Calculated properties

DFT-r2SCAN predicts that Ag2BeS4Sn in I-42m, No. 121 has an electron effective mass of 0.19 m_e.
LDA (VWN) predicts that Ti2HgCl4 in C2/m (remark: doubtful: the gap is so narrow that the bands may be inverted) has an electron effective mass of 1.39 m_e.
HLE16 gives PbS2Se2Sn2Zn in Cm, No. 8 an electron effective mass of 0.57 m_e.
r2SCAN+D4 gives BiISe in P63mc, No. 186 an electron effective mass of 0.73 m_e.